Calculated properties

Calculations on TiTc3 (space group P4/mmm) with PBEsol yield a logarithmic average phonon frequency ω_log of 16.3 meV, a London penetration depth λL in the clean limit of 40 nm, an intrinsic coherence length ξ0 of 53 nm, a relative spread of the superconducting gap Δk across the Fermi surface of 97 % and a λep⟨(ħω)²⟩ of 300 meV².
With r2SCAN, we obtain for LiThCuAs2 (space group P3m1) a ρ_calc of 7.27 g cm⁻³, a signed distance to the hull of all other phases (positive above) of 18 meV atom⁻¹ and an atomization energy per atom of 4.40 eV per atom.
With HSE06, we obtain for CuHg2S2I (space group Cmc21) a computed minimum direct energy gap of 0.82 eV.
Calculations on vacancy-ordered double perovskite Cs2ZrBr6 (space group Fm-3m) with the Bethe-Salpeter equation (on r2SCAN's bands) yield a S1 exciton binding energy (BSE) of 1.415 eV, an energy of the first bright exciton relative to the lowest singlet exciton of 337 meV, a total oscillator strength of the first bright excitonic transition of 1.44 per nm³, a polarization-maximized oscillator strength of the lowest bright excitonic transition of 1.4 per nm³ and an exciton singlet–triplet splitting of 179.1 meV.